DFT results

## orthorhombic RuSi2 in Cmce
HSE06, on the structure from r2SCAN results
HSE06 electronic dielectric constant: 16.32

## tetragonal Ba2OTe(110) slab in P4/nmm
r2SCAN results
surface energy σ: 0.26 J m-2